r2SCAN+D3(BJ) run on PdGeSe4 in No. 10, 2D sheet, 2 ML finished: IP = 5.8 eV
GGA-PBEsol run on CdHg2SeO6(100) slab in No. 2, film 11.9 angstroms in thickness finished: IP = 6.9 eV
HISS run on K3NbO2S2 in Fmm2, (110) surface, 17.2 Å film finished: IP = 6.4 eV
HSE run on Cs2TeCl4Br2 in I4/mmm, (100) surface, 11.3 Å film finished: IP = 6.8 eV
r²SCAN run on 1T-HfSe2 in P-3m1, sheet, 4 layers finished: IP = 5.9 eV
GGA-PBEsol run on alpha-V2O5(100) slab, film 5.3 angstroms in thickness finished: IP = 8.3 eV
HISS run on TiSn4Se10 in No. 12, 2D sheet, 2 ML (remark: doubtful: this k-mesh is coarse for a metal) finished: IP = 6.6 eV